1. stannite-type Cu2ZnSiTe4, Ru dopant on a Zn site, 1-in-5 replacement: HSE06 hybrid DFT net spin magnetic moment per cell 2 μ_B, highest spin moment of any atom 1.395 μ_B
2. Ta2W2Ru in I4/mmm, #139, neutral Ru vacancy, calculated in a cell of 25 atoms: r2SCAN meta-GGA average outward relaxation of the first-neighbor shell around the defect -0.059 Å, maximum displacement of a host atom from its unrelaxed position 0.060 Å
3. Sr2Pt2Al3 in C2/m, #12: MACE-MPA-0 (machine-learned potential) volume per atom 22.5 Å³ per atom
4. Ga3Al2N2Sb3 in Cm, #8: r2SCAN meta-GGA volume per atom 20.4 Å³ per atom
5. SrIn8 in I4/mmm, (100) surface, 14.7 Å film: DFT (PBEsol) surface energy per unit area 0.49 J m-2
6. HfZrN2O in I4mm, #107: MACE-MPA-0+D3(BJ) (machine-learned potential) ΔE_mix vs. I4/mmm Hf2N2O and I4/mmm Zr2N2O -8.822 meV atom⁻¹
7. CoPTe in P21/c, (100) surface, 11.5 Å film: BLYP (remark: doubtful: it includes the strain energy of another functional's geometry) surface energy per unit area -0.04 J m-2
8. CaSiN2 in I-42d, #122, Sb dopant on a Si site, 1-in-16 replacement: DFT-LDA net spin magnetic moment per cell 1 μ_B, highest spin moment of any atom 0.325 μ_B
9. CdAt2 in R-3m, #166, two-dimensional crystal, 4 layers thick: HSE06+D3 calculated bandgap 2.34 eV
10. YMoO3 in Pnma, #62, (100) slab, 11.8 Å thin film: HISS (remark: not the ground state) electron affinity (EA) 2.33 eV
11. Sc2Zr2BiAs in I4mm, neutral Zr-on-Sc antisite (9-fold site), 30-atom cell, from the pure elements: DFT (PBEsol) formation energy 0.16 eV
12. Sr2CN2ClBr in Cm, #8, I dopant on a Cl site, 1-in-6 replacement: TASK calculated maximum gap around the Fermi energy 6.259 eV, calculated gap between the highest occupied and lowest unoccupied levels 6.259 eV